Simulation summary

Compound  Space group  System  Functional  Result  observed
MgAg7BeIn23As16Se16  P1  -  r2SCAN meta-GGA  cell volume per atom 27.8 Å3/atom  -
Nb2CSe2  P3m1  -  r2SCAN+rVV10  cell volume per atom 17.3 Å3/atom  -
Li5AlH2F6  P4332  -  r2SCAN meta-GGA  net magnetization 0.00 μB/atom  -
chalcopyrite CuAlS2  -  -  HSE06 with spin-orbit coupling where it matters, averaged at 300 K, over all directions  direction-averaged hole mass from HSE06 1.37 m_e  hole mass = 1.1 m_e (single crystal, heavy holes, topmost valence band V1, from exciton translation mass 1.0-1.3, exciton reflectivity analysis)
NaBiNiTeO6  Pc, monoclinic  ion: O, by: vacancy, directions: 1  a learned potential (on structures that it relaxed and DFT didn't)  E_m(V_O) along the lowest-barrier path (MLIP) 1.65 eV  -
TiReCo2  Fm-3m  -  r2SCAN meta-GGA  formation energy per atom -0.17 eV atom⁻¹  -
ordered PtSn0.5Ge0.5  Pmmn, orthorhombic  -  r2SCAN meta-GGA  formation energy per atom -0.52 eV atom⁻¹  -
zirconium copper antimonide (ZrCuSb)  F-43m, cubic  -  r2SCAN meta-GGA  net magnetization 0.00 μB/atom  -